{"formula": "intermetallic TiTaRu2", "sg": "P4/mmm, tetragonal", "xc": "DFT (PBEsol)", "mass per unit volume [g/cc]": 12.12, "average nearest-neighbor distance [Å]": 2.658, "unit cell dimension a [Å]": 3.063, "c-axis lattice parameter [Å]": 6.295, "mean Ta–neighbor distance (14 nearest neighbors) [Å]": 2.877}
{"formula": "hexagonal Gd2O3", "observed": "Gd2O3 (Ia-3): formation enthalpy = -1819.6 kJ/mol (298.15 K)", "xc": "MACE-MPA-0 (machine-learned potential)", "ΔHf [eV atom⁻¹]": -3.59}
{"formula": "SnSi2", "sg": "Imma", "xc": "DFT (PBE)", "calculated band gap [eV]": 0.00}
{"formula": "WSeTe", "case": "2D sheet, bilayer, parallel stacking, Te over Se", "xc": "HSE06@PBE", "calculated direct band gap [eV]": 1.559}